r²SCAN shifted to the HSE06 gap predicts that the scandium iridium oxide Sc2IrO6 (P4_2/mnm, no. 136) has a computed absorption onset relative to the band gap of 0.08 eV, a photon energy at which the direct absorption coefficient reaches 10 μm⁻¹ of 1.92 eV, an α_dir(589 nm) of 6.7 per μm and an ideal solar cell efficiency for a 0.5 μm thick absorber with direct absorption only of 28.4 %.
r²SCAN+rVV10 shifted to the HSE06 gap gives LuSeAt (Pmmn, no. 59) a computed absorption onset relative to the band gap of 0.61 eV, a photon energy at which the direct absorption coefficient reaches 10 μm⁻¹ of 3.50 eV, an α_dir(589 nm) of 0.00 per μm and an ideal solar cell efficiency for a 0.5 μm thick absorber with direct absorption only of 2.5 %.